First-principles data

[r²SCAN on r²SCAN+rVV10 geometries] freestanding (0001)-oriented α-Al2O3 (corundum structure, R-3c) film 7 cation layers thick, indexed on a 4.8 × 4.8 × 13.0 Å cell, 2×2 cell, bare, doped with 1 La for Al per 78 Å² cell, dopants in the second cation layer (remark: the same calculation in r2SCAN+rVV10 missed its lab check): E_seg(La) relative to mid-slab sites (negative if the segregated site is preferred) = -1.797 eV per La
[r²SCAN+rVV10] unsupported (101) nanosheet comprising 6 cationic layers of t-ZrO2 (P42/nmc), indexed on a 3.6 × 3.6 × 5.2 Å cell, with 2 H2O taken up on each face, doped with 2 La for Zr and 1 O vacancy per 45 Å² cell, dopants in the outermost cation layer (remark: this method missed its lab check; includes a lasting rearrangement of the host): E_seg(La) relative to mid-slab sites (negative if the segregated site is preferred) = -0.749 eV per La
[PBEsol on r²SCAN+rVV10 geometries] unsupported (111) nanosheet comprising 6 cationic layers of m-HfO2 (P21/c), bare, doped with 1 La for Hf and 1 interstitial H per 49 Å² cell, dopants in the second cation layer (remark: the same calculation in r2SCAN+rVV10 missed its lab check): E_seg(La) relative to mid-slab sites (negative if the segregated site is preferred) = -0.913 eV per La
[one-shot HSE06 on r²SCAN+rVV10 orbitals and geometries] freestanding Hf0.5Zr0.5O2 membrane with (111) faces and 6 cation layers, derived from the polar oIII polymorph (Pca2_1), polar axis c, Hf and Zr in alternate planes, 1×2 cell, with 2 × (OH⁻ added on the positive face and H⁺ added on the negative face), doped with 2 La for Hf and 1 O vacancy per 91 Å² cell, dopants in the outermost cation layer at the polarization's negative face (remark: the same calculation in r2SCAN+rVV10 missed its lab check; includes a lasting rearrangement of the host): E_seg(La) relative to mid-slab sites (negative if the segregated site is preferred) = -1.837 eV per La